Q: What does DFT (r2SCAN) give for Er2B3C2 (#65)?
A: The calculated bandgap energy is 0.00 eV.

Q: What does RS-DDH give for delafossite CuInO2 (R-3m)?
A: The calculated bandgap energy is 2.05 eV.